DFT results

crystal, space group, system, theory, remark, result
amorphous Si3N4 surface with 4.3 NH2 nm⁻² and 4.3 NH nm⁻², -, "reaction N-H* + MoCl5 → N-MoCl4* + HCl at a full inhibitor layer of benzoic acid (bound by PhCOOH + NH2* → C7H5O2* + NH3; 4.3 per nm²), less one molecule per cell,, in-plane cell area 1.16 nm², pressure of the gas 10 Pa", transition-state theory on HSE06-D3(BJ)//r2SCAN+rVV10, not checked against measurements; its edge-sharing tetrahedra may be unusually reactive; one patch of a glass that a learned potential made; the slab has a lower form; with estimated vibrations, base-10 logarithm of the reverse rate coefficient in s⁻¹ at 400 °C 8.7; log10 of the reactive sticking probability at 400 °C -15.6
amorphous InGaZnO4 (cooled at 3 K/ps), -, "In atom (bonded to 6 O; to 5 O without the defect; 2.86 Å from the defect) at interstitial H (charge -1; as a hydroxyl; nearest metals Zn at 2.5 Å, Ga at 2.7 Å, Ga at 2.8 Å, Zn at 2.8 Å and In at 2.9 Å)", HSE06 on r2SCAN geometries, "such values missed their lab check, which had only other elements; a learned potential made the glass; metals trap two of the electrons, and in HSE06 such forms are almost never as stable as charge +1", C_Q (e²qQ/h) of ¹¹⁵In 67 MHz
gas-phase insertion pathway from SiCl4 + SiCl2 to Si2Cl6, -, -, transition-state theory with Eckart tunneling on r2SCAN-D4//ωB97X-D3(BJ), the same calculation in ωB97M-V missed its lab check on rates; may be far slower at low pressure, log10 of the high-pressure-limit rate constant (cm³ molecule⁻¹ s⁻¹) at 100 °C -19.9; log10 of the high-pressure-limit rate constant (cm³ molecule⁻¹ s⁻¹) at 200 °C -18.8; log10 of the high-pressure-limit rate constant (cm³ molecule⁻¹ s⁻¹) at 300 °C -18.0; log10 of the high-pressure-limit rate constant (cm³ molecule⁻¹ s⁻¹) at 400 °C -17.5
step in which adsorbed MoO(OH) and adsorbed H react to give adsorbed MoO and adsorbed H2O on Mo(111), -, -, harmonic transition-state theory on rev-vdW-DF2, "this method missed its lab check on barriers; the saddle is only one stage's, and another may be higher; DFT didn't follow the whole path", "log10 of the forward rate coefficient in s⁻¹ per surface site at 200 °C, for unit coverages of the reactants -6.9; log10 of the forward rate coefficient in s⁻¹ per surface site at 300 °C, for unit coverages of the reactants -3.4; log10 of the forward rate coefficient in s⁻¹ per surface site at 400 °C, for unit coverages of the reactants -0.9; lg(k_rev/s⁻¹) at 300 °C, site-normalised, unit coverages 8.9"
"amorphous multicomponent oxide with In, Ga and Zn cations in a mole ratio of 5:1:3", -, "O atom (bonded to 1 In, 1 Ga and 1 Zn at 1.83 to 2.15 Å), quenched structure 3, no defects", r2SCAN with semicore states, such values missed their lab check; a learned potential made the glass, ¹⁷O NMR quadrupolar coupling parameter C_Q 3.33 MHz
gaseous Mo(CO)5(PH3), -, name: pentacarbonyl(phosphine)molybdenum, r2SCAN-D4//ωB97X-D3(BJ), not checked against measurements, vertical ionisation energy (VIE) 8.24 eV; first adiabatic ionization energy 8.02 eV; VEA 0.47 eV
"amorphous multicomponent oxide with In, Ga and Zn cations in a mole ratio of 5:1:6", -, "O atom (of a hydroxyl; neighbours Ga at 2.05 Å (which has 5 O), Zn at 2.12 Å (5 O), In at 2.22 Å (5 O); H at 0.984 Å; 0.98 Å from the defect) at interstitial H (charge +1; as a hydroxyl; nearest metals Zn at 2.6 Å, Ga at 2.7 Å, Zn at 2.8 Å, Zn at 2.8 Å and In at 2.9 Å), broadened by 1 eV, energy scale aligned to the experimental peak of ZnO", r2SCAN with half a core hole, such values missed their lab check; a learned potential made the glass, X-ray absorption onset E_onset at the O K edge (0.25 Mb criterion) 533.73 eV; centre of gravity of the oxygen K-edge X-ray absorption spectrum over 528–548 eV 540.16 eV; position of the 1st of 3 absorption peaks at the O K edge 536.4 eV; position of the 2nd of 3 oxygen K-edge absorption peaks 539.6 eV; energy of the 3rd of 3 absorption maxima at the oxygen K edge 544.0 eV
reaction Ru(EtCp)2* → Ru(cyclo[C(CH2CH2)CHCHCHCH])(EtCp)* + H* on Ru(10-11), -, -, RPBE//rev-vdW-DF2, -, "Ea,app (from the gas-phase reactant) 1.68 eV"
gas-phase DEA channel TiCl3(OH) + e⁻ → TiCl3 + OH⁻, -, -, ωB97M-V//ωB97X-D3(BJ), not checked against measurements, "Eth (thermochemical, 0 K) 2.48 eV"
amorphous In-Ga-Zn oxide (In:Ga:Zn = 1:1:2), -, "Zn atom (bonded to 4 O; 3.42 Å from the defect) at an O vacancy (charge 0; the missing O was bonded to 2 Ga and 1 Zn; nearest metals Ga at 1.4 Å, Ga at 1.4 Å, Zn at 2.1 Å, In at 3.1 Å and Zn at 3.2 Å)", HSE06 on r2SCAN geometries, such values missed their lab check; a learned potential made the glass, ⁶⁷Zn quadrupole coupling C_Q (eQV_zz/h) -19.1 MHz
"H_i in an amorphous-SiO2 stack bounded by Mo(110) electrodes, with 1.8 more O atoms per nm²", -, "interface 1, 4.9 Å from the electrode's outer plane, in the amorphous SiO2 film, 8.9×10¹³ /cm²", r2SCAN meta-GGA, one site in one model, "Bader electrons gained by the electrode from the defect -0.26; net atomic charge of H from Bader analysis 0.65 e; shortest interatomic distance from the H atom to a bonded neighbor, O 0.970 Å"
*AlH3Br → *AlH2Br + *H on Al3Ta(110) (Al-terminated), -, -, RPBE//rev-vdW-DF2, -, barrier height from the adsorbed reactant to the transition state 0.19 eV
carbon, "Fd-3m, No. 227", "substitutional Cl dopant, charge +1, spin 1, about C2v symmetry, nucleus: C with 3 C at 1.48 Å and 1 Cl at 2.03 Å, with the most spin, mean of 2 alike", DD-PBE0 on HSE06 geometries, -, ¹³C Fermi contact term a 57.3 MHz; ¹³C anisotropic hyperfine parameter b (A∥ = a + 2b) 38.0 MHz; local spin population from Voronoi analysis 0.600 electrons
perovskite LaAlO3, -, "(001) film at +2% biaxial strain, space group Imma, pseudocubic axes a ≤ b", DFT-LDA, the same calculation in PBEsol on the r2SCAN+rVV10 structure missed its lab check, high-frequency dielectric constant along a 4.79; ε∞ (E ∥ b) 4.79; clamped-ion dielectric constant in the c direction 4.66
aqueous [Al(C6H5O7)(H2O)3], -, "octahedral, singlet, ligand bound by 1 alcohol O and 2 carboxyl O, protonated at carboxyl O; ligand, in any protonation state: citrate", B3LYP-D4/C-PCM with no outer waters, -, bond length from Al to the ligand's alcohol O 1.819 Å; shortest Al–O bond distance to the ligand's carboxyl O 1.873 Å; largest distance from Al to a coordinated carboxyl O atom 1.890 Å; shortest Al–Ow bond distance 1.932 Å; length of the longest aluminum–water bond 1.963 Å
alpha′-Ag3In, Pm-3m, r2SCAN structure, r2SCAN + Boltzmann transport with a constant mean free path, "this method missed its lab check; the bands' parts of the mean Hall coefficient nearly cancel, so unequal scattering could change even its sign", ordinary Hall coefficient R0 in the weak-field limit at 295 K (negative for electron-like carriers) -0.015 ×10⁻¹⁰ m³/C